DFT results

ScTaCd2As2 (F222)
functional: AM05
electronic DOS in a window of about ±0.2 eV centered on the Fermi energy: 0.761 states/eV per atom

AuSbTe2 (No. 160), (11-20) in-plane biaxial strain of -1.5%
functional: PBE+D3
electronic DOS in a window of about ±0.2 eV centered on the Fermi energy: 0.585 states/eV per atom

rock-salt titanium nitride, (001) in-plane biaxial strain of +0.75%
functional: DFT-PBEsol
electronic DOS in a window of about ±0.2 eV centered on the Fermi energy: 0.412 states/eV per atom
mean carrier speed at the Fermi energy: 7.172 10⁵ m/s
total energy per atom referenced to zero strain: 2.027 meV atom⁻¹
mean biaxial stress (tension positive): 4.985 GPa

LaRu3Si2 (No. 191)
functional: rVV10
electronic DOS in a window of about ±0.2 eV centered on the Fermi energy: 0.928 states/eV per atom

hexagonal iron selenide (No. 194)
functional: DFT-PBE
electronic DOS in a window of about ±0.2 eV centered on the Fermi energy: 1.095 states/eV per atom
mean carrier speed at the Fermi energy: 2.803 10⁵ m/s
degree of spin polarisation around E_F: -42.68 %
maximum local spin moment: 2.369 μB

LaYNi2Se6 (No. 123)
functional: DFT (LDA)
electronic DOS in a window of about ±0.2 eV centered on the Fermi energy: 0.595 states/eV per atom

AsTe (No. 225), +1% biaxial strain in (001), no Poisson relaxation
functional: rev-vdW-DF2
electronic DOS in a window of about ±0.2 eV centered on the Fermi energy: 0.588 states/eV per atom
mean carrier speed at the Fermi energy: 14.13 10⁵ m/s
total energy per atom referenced to zero strain: 2.665 meV atom⁻¹
mean biaxial stress (tension positive): 1.535 GPa

layered perovskite Sr2RuO4 (I4/mmm)
functional: DFT-PBEsol
electronic DOS in a window of about ±0.2 eV centered on the Fermi energy: 0.469 states/eV per atom

InBSb2 (No. 160), at 3 GPa
functional: optB88-vdW
electronic DOS in a window of about ±0.2 eV centered on the Fermi energy: 0.215 states/eV per atom
mean carrier speed at the Fermi energy: 4.608 10⁵ m/s

PbZnBiCl (No. 187)
functional: DFT (LDA)
electronic DOS in a window of about ±0.2 eV centered on the Fermi energy: 0.273 states/eV per atom

Ga2AlPSb2 (No. 156), (0001) in-plane biaxial strain of +1.5%
functional: DFT (r2SCAN)
electronic DOS in a window of about ±0.2 eV centered on the Fermi energy: 0.034 states/eV per atom
total energy per atom referenced to zero strain: 4.600 meV atom⁻¹
mean biaxial stress (tension positive): 1.870 GPa

Co2ZrSi2 (I4/mmm), +1% biaxial strain in the (001) plane
functional: DFT-PBE
electronic DOS in a window of about ±0.2 eV centered on the Fermi energy: 0.584 states/eV per atom
total energy per atom referenced to zero strain: 2.699 meV atom⁻¹
mean biaxial stress (tension positive): 3.118 GPa

TaWRu3Co3 (P4mm), -1.5% biaxial strain in the (001) plane
functional: optB88-vdW
electronic DOS in a window of about ±0.2 eV centered on the Fermi energy: 0.825 states/eV per atom
total energy per atom referenced to zero strain: 7.128 meV atom⁻¹
mean biaxial stress (tension positive): -6.448 GPa

ordered Zr0.5Ti0.5Si (No. 11), (100) in-plane biaxial strain of -1.5%
functional: DFT-PBE
electronic DOS in a window of about ±0.2 eV centered on the Fermi energy: 0.298 states/eV per atom

MoVS4, 2D sheet, uniaxially strained in-plane by +1%, normal to a shortest lattice vector
functional: DFT-PBEsol
electronic DOS in a window of about ±0.2 eV centered on the Fermi energy: 0.525 states/eV per atom
total energy per atom referenced to zero strain: 0.885 meV atom⁻¹
uniaxial stress (tension positive): 1.104 N/m

GeWSe4 (P2/m)
functional: rev-vdW-DF2
electronic DOS in a window of about ±0.2 eV centered on the Fermi energy: 0.395 states/eV per atom

gold(I) bromide (No. 225)
functional: DFT (r2SCAN)
electronic DOS in a window of about ±0.2 eV centered on the Fermi energy: 0.385 states/eV per atom
mean carrier speed at the Fermi energy: 3.674 10⁵ m/s
elastic stiffness constant C11: 47.34 GPa
elastic stiffness constant C12: 60.05 GPa
elastic stiffness constant C44: 3.09 GPa

Ga3P2As (No. 164), at the lattice parameters of In3P2As
functional: WC
electronic DOS in a window of about ±0.2 eV centered on the Fermi energy: 0.548 states/eV per atom

La2CdGa (No. 38)
functional: WC
electronic DOS in a window of about ±0.2 eV centered on the Fermi energy: 1.045 states/eV per atom
mean carrier speed at the Fermi energy: 2.445 10⁵ m/s

ordered GaSb0.5As1.5 (No. 44), at the lattice parameters of Ga2AlAs3
functional: PBEsol+D3(BJ)
electronic DOS in a window of about ±0.2 eV centered on the Fermi energy: 0.361 states/eV per atom

KLaTiNbO6 (No. 216)
functional: vdW-DF-C09
electronic DOS in a window of about ±0.2 eV centered on the Fermi energy: 0.208 states/eV per atom

Ge3Sb5 (No. 99)
functional: DFT-PBE
remark: doubtful
electronic DOS in a window of about ±0.2 eV centered on the Fermi energy: 0.306 states/eV per atom

NbMo3 (No. 65)
functional: DFT-PBE
electronic DOS in a window of about ±0.2 eV centered on the Fermi energy: 0.513 states/eV per atom
mean carrier speed at the Fermi energy: 6.753 10⁵ m/s
G_H: 102.1 GPa
Young's modulus (Voigt–Reuss–Hill average): 267.8 GPa
Drude plasma energy ħω_p averaged over directions: 7.253 eV
orientation-averaged ρλ product: 7.927 10⁻¹⁶ Ω m²

Ti4CoAlN2 (P-6m2), +3% uniaxial strain along [0001]
functional: WC
electronic DOS in a window of about ±0.2 eV centered on the Fermi energy: 0.768 states/eV per atom
total energy per atom referenced to zero strain: 9.621 meV atom⁻¹
uniaxial stress σ (positive in tension): 8.230 GPa

Ni3Cr (No. 139)
functional: DFT-PBEsol
remark: not the ground state
electronic DOS in a window of about ±0.2 eV centered on the Fermi energy: 0.956 states/eV per atom
mean carrier speed at the Fermi energy: 2.451 10⁵ m/s
degree of spin polarisation around E_F: 36.84 %
maximum local spin moment: 1.237 μB

cobalt phosphorus trisulfide (No. 5)
functional: DFT (LDA)
remark: not the ground state
electronic DOS in a window of about ±0.2 eV centered on the Fermi energy: 0.550 states/eV per atom

ordered Cu3Al0.5Ga0.5 (No. 25), at the lattice parameters of Cu6AlSn
functional: PBEsol+D3
electronic DOS in a window of about ±0.2 eV centered on the Fermi energy: 0.337 states/eV per atom

LaIrGe3 (No. 107), at the lattice parameters of LaIrSi3
functional: DFT (LDA)
electronic DOS in a window of about ±0.2 eV centered on the Fermi energy: 0.281 states/eV per atom

PdNi3 (No. 65), uniaxial strain ε = -0.5% along [001]
functional: PW91
electronic DOS in a window of about ±0.2 eV centered on the Fermi energy: 1.651 states/eV per atom
degree of spin polarisation around E_F: -79.67 %
maximum local spin moment: 0.771 μB

MnCoSn (No. 194)
functional: optB86b-vdW
electronic DOS in a window of about ±0.2 eV centered on the Fermi energy: 0.756 states/eV per atom
degree of spin polarisation around E_F: -17.64 %
maximum local spin moment: 2.889 μB

W3Ge2Si4 (Cm), at 4 GPa
functional: DFT (LDA)
electronic DOS in a window of about ±0.2 eV centered on the Fermi energy: 0.123 states/eV per atom

Pb4C3Ge (P-4m2), +2% biaxial strain in the (001) plane
functional: r2SCAN+D3(BJ)
electronic DOS in a window of about ±0.2 eV centered on the Fermi energy: 0.214 states/eV per atom